First-principles data

Task: estimate the r²SCAN+rVV10 result for HfO$_{2}$ + 18.8 at.% Ho (cation basis), orthorhombic Pbca, antipolar, with 4.69% of O sites empty to balance the dopant charge (σ = 0, single SQS configuration, Hf$_{26}$Ho$_{6}$O$_{61}$) (remark: a more distorted form of the stress-free antipolar phase is lower).
Answer: mean Bader charge of Ho 2.20 e, mean Bader charge of Hf 2.72 e and mean Bader charge of O -1.38 e